HfWSe2Te2 (space group P-6m2), on the lattice of VWSe2Te2; LDA; mean density of states in a window of roughly ±0.2 eV centred on EF 0.669 states/eV per atom
Au₃Ni (space group I4/mmm); HSE06; mean density of states in a window of roughly ±0.2 eV centred on EF 0.342 states/eV per atom
GaAuNi₂ (space group Fm-3m); r2SCAN; mean density of states in a window of roughly ±0.2 eV centred on EF 0.558 states/eV per atom; ⟨vF⟩ 5.661 10⁵ m/s
AgTiMg₄ (space group P4/mmm); HSE06; mean density of states in a window of roughly ±0.2 eV centred on EF 0.454 states/eV per atom